Calculated properties

| Formula | System | Method | Bader charge of Al (mean over 2 atoms 1.9 Å from the defect's centre) [e] | Bader charge of Al (one atom 2.0 Å from the defect's centre) [e] | Bader charge of O (one atom 2.3 Å from the defect's centre) [e] | Bader charge of Al (one atom 2.3 Å from the defect's centre) [e] | Bader charge of O (one atom 2.4 Å from the defect's centre) [e] | Bader charge of O (mean over 2 atoms 2.5 Å from the defect's centre) [e] |
|---|---|---|---|---|---|---|---|---|
| α-Al2O3 | N–H defect pair (N_O–H_i), q = 0 | r2SCAN meta-GGA | 2.50 | 2.50 | -1.67 | 2.51 | -1.67 | -1.67 |